Computed values

## rhombohedral Mg$_4$PtSi$_2$ [R$\bar{3}$m], (11$\bar{2}$0)-oriented surface, 11.0 Å slab
r2SCAN+SOC results
density of states within about 0.2 eV of the Fermi level: 0.424 states/eV per atom

## trigonal La$_2$PdPt$_3$Sn$_2$ [P3m1], (11$\bar{2}$0)-oriented surface, 4.6 Å slab
AM05 results
density of states within about 0.2 eV of the Fermi level: 0.592 states/eV per atom

## cubic Fe (iron) [Fm$\bar{3}$m], (001)-oriented surface, 3.4 Å slab
r2SCAN meta-GGA results
density of states within about 0.2 eV of the Fermi level: 0.763 states/eV per atom
spin polarisation near the Fermi level: -65.65 %

## trigonal AgAl$_2$Au$_2$Sr [P$\bar{3}$m1], (11$\bar{2}$0)-oriented surface, 8.8 Å slab
HSE06 hybrid DFT results
density of states within about 0.2 eV of the Fermi level: 0.320 states/eV per atom

## tetragonal Al$_3$Co$_2$Mn [P4/mmm], (110)-oriented surface, 4.0 Å slab
HSE12s results
density of states within about 0.2 eV of the Fermi level: 0.232 states/eV per atom
spin polarisation near the Fermi level: -9.66 %
largest spin moment on one atom: 4.181 μB

## V3S4 [C2/m]
DFT-LDA results
remark: not the ground state
density of states within about 0.2 eV of the Fermi level: 0.593 states/eV per atom
spin polarisation near the Fermi level: 6.55 %
largest spin moment on one atom: 1.644 μB

## triclinic Al$_2$Au$_8$Zn [P$\bar{1}$], (001)-oriented surface, 13.2 Å slab
HSE06 hybrid DFT results
density of states within about 0.2 eV of the Fermi level: 0.238 states/eV per atom

## hR24-tungsten triboride
DFT (PBEsol) results
density of states within about 0.2 eV of the Fermi level: 0.097 states/eV per atom
shear modulus (Hill average): 247.2 GPa
Young's modulus (Hill average): 582.0 GPa
elastic constant C11: 651.7 GPa
elastic constant C12: 109.2 GPa
elastic constant C13: 179.6 GPa

## W2N3 [P63/mmc], sheet, 1 layer
rVV10 results
density of states within about 0.2 eV of the Fermi level: 0.410 states/eV per atom

## cubic Al$_2$CoFe [Fm$\bar{3}$m], (110)-oriented surface, 4.0 Å slab
DFT (PBEsol) results
density of states within about 0.2 eV of the Fermi level: 1.100 states/eV per atom
spin polarisation near the Fermi level: -56.00 %
largest spin moment on one atom: 2.071 μB

## tetragonal Ga$_4$Nb$_2$Ti [I4/mmm]
HSE06 hybrid DFT results
density of states within about 0.2 eV of the Fermi level: 0.203 states/eV per atom

## tetragonal BaBiLa [I4/mmm], (100)-oriented surface, 9.9 Å slab
HSE06 hybrid DFT results
density of states within about 0.2 eV of the Fermi level: 0.921 states/eV per atom

## monoclinic Cu$_2$Sc$_2$Zn$_3$ [C2/m], (100)-oriented surface, 8.3 Å slab
r2SCAN meta-GGA results
density of states within about 0.2 eV of the Fermi level: 0.681 states/eV per atom

## tetragonal CoGa$_2$ [I4/mmm], (100)-oriented surface, 4.0 Å slab
r2SCAN meta-GGA results
remark: doubtful
density of states within about 0.2 eV of the Fermi level: 0.695 states/eV per atom

## AlB2-type tantalum diboride [P6/mmm], (10$\bar{1}$1)-oriented surface, 12.4 Å slab
v2-sregTM results
density of states within about 0.2 eV of the Fermi level: 0.229 states/eV per atom

## hexagonal C$_2$Nb$_4$SnZn [P$\bar{6}$m2], (11$\bar{2}$0)-oriented surface, 7.9 Å slab
DFT (PBEsol) results
density of states within about 0.2 eV of the Fermi level: 0.680 states/eV per atom

## cubic AmP (americium phosphide) [Fm$\bar{3}$m]
HSE06 hybrid DFT results
density of states within about 0.2 eV of the Fermi level: 0.752 states/eV per atom
spin polarisation near the Fermi level: 96.95 %
largest spin moment on one atom: 5.953 μB

## monoclinic S$_2$Sc$_3$Te$_2$ [C2/m], (110)-oriented surface, 10.7 Å slab
r2SCAN meta-GGA results
density of states within about 0.2 eV of the Fermi level: 0.266 states/eV per atom

## cubic CuPtSb [F$\bar{4}$3m], (110)-oriented surface, 12.9 Å slab
BLYP results
density of states within about 0.2 eV of the Fermi level: 0.492 states/eV per atom

## rhombohedral Ag$_2$GaPdY$_4$ [R$\bar{3}$m]
optB88-vdW results
density of states within about 0.2 eV of the Fermi level: 0.706 states/eV per atom

## tetragonal GaScTa [P4/nmm], (100)-oriented surface, 9.7 Å slab
DFT (PBEsol) results
density of states within about 0.2 eV of the Fermi level: 0.910 states/eV per atom

## CaAu2In2 [I4/mmm], (100) surface, 4.3 Å film
r2SCAN meta-GGA results
density of states within about 0.2 eV of the Fermi level: 0.567 states/eV per atom

## SrMgAg5, (100) film, about 7 Å thick, with Cu for the outermost Ag
HSE06 hybrid DFT results
remark: doubtful
density of states within about 0.2 eV of the Fermi level: 0.385 states/eV per atom

## NbW2Mo4 [Fmmm]
DFT-LDA results
density of states within about 0.2 eV of the Fermi level: 0.485 states/eV per atom